Computed values

Crystal & Space group & Case & Functional & Remark & net spin moment [μB/atom] & experiment \\
\hline
FeCoPd$_{2}$ & F$\bar{4}$3m & - & r2SCAN & - & 1.42 & - \\
CuSnF6 & R-3 & -1% uniaxial strain along [0001] & PBEsol & - & 0.12 & - \\
CdCu$_{2}$O$_{3}$ & P3m1 & -1.6% isotropic strain within the (0001) plane & PBEsol & doubtful & 0.05 & - \\
B27 iron monoboride & - & - & PBEsol & - & 0.58 & saturation moment per atom = 0.56 μB (FeB type, bulk magnetic measurements) \\
MnPdNi$_{2}$ & R3m & - & r2SCAN & not the ground state & 1.36 & - \\
V$_{3}$Mo$_{2}$N$_{5}$ & R$\bar{3}$m & lattice parameters set to Ti$_{3}$Mo$_{2}$N$_{5}$ values & PBEsol & - & 0.10 & - \\
SrFe2GeO6 & P4/mmm & at 2 GPa & HSEsol & - & 0.80 & - \\
SrAgMnF$_{6}$ & C2/c & - & r2SCAN & - & 0.44 & - \\
FeHf$_{2}$NbO$_{8}$ & Cmm2 & - & LDA & - & 0.42 & - \\
chromium vanadate & Cmmm & - & PBE & - & 0.50 & - \\
VSnS2Se2 & P3m1 & +2% biaxial strain in the (0001) plane & LDA & - & 0.18 & - \\
MnAu2 & I4/mmm & at 15 GPa & r2SCAN & - & 1.35 & MnAu2 (I4/mmm) at ambient pressure: saturation moment per atom = 1.16 μB (in a saturating field, field-induced ferromagnetic state, above 20 kOe) \\
Mn$_{2}$IrCu & Pmmm & [100] axis strained by +2.4%, remaining dimensions unchanged & PBE & - & 0.00 & - \\
FeGeSi & Ima2 & magnetic ordering: ferromagnetic & PBEsol & - & 0.32 & - \\
Li$_{4}$V$_{5}$Cr$_{3}$O$_{16}$ & Cm & - & r2SCAN & - & 0.54 & - \\
ScMnNi$_{2}$P$_{2}$ & Pmn2$_{1}$ & +3% (001) biaxial strain, out-of-plane dimension fixed & PBEsol & - & 0.62 & - \\
PtNi$_{7}$ & C2/m & - & r2SCAN & - & 0.67 & - \\
Co2Cu3Al2 & R3m & +1% biaxial strain in the (0001) plane & PBEsol & - & 0.36 & - \\
VNbO4 & I-4m2 & - & LDA & - & 0.30 & - \\
BaFe$_{2}$HfO$_{6}$ & P4/mmm & - & r²SCAN+rVV10 & - & 0.66 & - \\
Ca$_{2}$CrOF$_{6}$ & Cc & - & r2SCAN & - & 0.20 & - \\
MgCo$_{2}$ & P6$_{3}$/mmc & magnetic ordering: ferromagnetic & LDA & doubtful & 0.74 & - \\
YMoSe3 & P3m1 & -0.75% uniaxial strain along [11-20] & LDA & - & 0.00 & - \\
Mn$_{2}$FeCo & P4mm & +0.75% isotropic strain within the (110) plane & PBEsol & - & 1.69 & - \\